Simulation summary

aqueous-phase process H₂SO₄ + Si(OH)(OSiH₃)₃ → H₂O + Si(OSiH₃)₃(OS(O)₂(OH)), undissociated molecules at 1 mol/L in pure water, no explicit solvent | ωB97M-V/C-PCM//B3LYP-D4 (remark: checked against only a few measurements) | ΔG_rxn at 25 °C 17.3 kJ mol⁻¹
Si, Zn_Si–V_Si center, charge -2, spin 1, about C3v symmetry | PBEsol on HSE06 geometries (remark: such values missed their lab check; not corrected for spin contamination) | spin-spin contribution to the zero-field splitting D 366 MHz | absolute value of the rhombic ZFS parameter E (spin-spin part) 0.00 MHz
7 at.% F-doped silica glass (SiOF) modeled as Si₃₆F₈O₆₈, one H2O molecule, at one cell's bottleneck, in a ring of 7 Si and 7 O atoms, centred 2.08 Å from the nearest atom of the undisturbed glass, closest contact H to O 2.17 Å | transition-state theory on r2SCAN+rVV10 (remark: not checked against measurements; the glass is a bond-switching model; one of the path's saddles is unconfirmed, so the barrier may be too low; uncertain by an order of magnitude or more; a real film may be far more permeable) | base-10 logarithm of the gas permeability of that cell in mol/(m·s·Pa) at 200 °C in the dilute limit -16.0 | base-10 logarithm of the gas permeability of that cell in mol/(m·s·Pa) at 400 °C in the dilute limit -15.7 | base-10 logarithm of the gas permeability of that cell in mol/(m·s·Pa) at 900 °C in the dilute limit -15.2
gas-phase ion-pair formation e⁻ + Zr(vinyl)Cl3 → Zr(vinyl)Cl2⁺ + Cl⁻ + e⁻ | PBE0-D3(BJ)//ωB97X-D3(BJ) (remark: not checked against measurements) | 0 K thermochemical threshold energy 8.35 eV
O at the symmetric Σ7 [1̄11] tilt grain boundary on the (321) plane in bcc Mo, one solute atom per 0.93 nm² | PBEsol (remark: the same calculation in r2SCAN missed its lab check) | lowest segregation energy, referenced to an interstitial site in bulk Mo (negative values favour segregation) -2.36 eV
HfO2/SiO2 on Si0.75Ge0.25(001) strained to Si, Si atom (bonded to 3 Si at 2.35 to 2.37 Å and 1 Ge at 2.39 Å; 7.3 Å into the Si0.75Ge0.25 from the Si0.75Ge0.25/SiO2 interface at the channel's lower face) in a stack | r2SCAN ΔSCF on HSE06 geometries (remark: atoms' shifts narrowly missed their lab check; one small model of the interface; the alloy is an ordered stand-in; the frozen core made Si's shifts 12% too large in test molecules) | Si 2p CLS vs. mean BE inside Si₀.₇₅Ge₀.₂₅ 0.00 eV
reaction Si(CH3)(N(C(CH3)(NCH(CH3)2))(CH(CH3)2))* → iPr-amd* + SiCH3* on Cu(111), iPr-amd: N,N'-diisopropylacetamidinate | harmonic transition-state theory on r2SCAN+rVV10//rev-vdW-DF2 (remark: the same calculation in rev-vdW-DF2 missed its lab check on barriers) | log10 of the rate constant of the forward reaction in s⁻¹ at 200 °C 7.8 | log10 of the rate constant of the forward reaction in s⁻¹ at 300 °C 8.6 | log10 of the rate constant of the forward reaction in s⁻¹ at 400 °C 9.1 | log₁₀(k_−1/s⁻¹), reverse step, per site with θ = 1 for each reacting adsorbate, T = 300 °C 8.3
bare NiAl(110), reaction MoO2Cl2 → MoOCl2* + O*, 0.92 nm² cell, gas at 10 Pa | transition-state theory on r2SCAN+rVV10 (remark: this method missed its lab check on sticking probabilities; a structure isn't fully relaxed; other bonds change too; with estimated vibrations) | log10 of the prefactor of the reaction from the adsorbed state in s⁻¹ at 250 °C 13.0 | log10 of the surface reaction rate constant relative to the adsorbed state, k in s⁻¹, T = 250 °C 7.2